DFT results

Task: estimate the PET-OMAD-S (machine-learned potential) result for orthorhombic ordered PtGe0.5Si0.5 (Pmc21).
Answer: V/N 15.5 Å3/atom

Q: What does GGA-PBE give for a (111)-oriented L12 Pt3Mn surface (9.1 Å slab)?
A: The net magnetic moment μ is 1.12 Bohr magnetons per atom.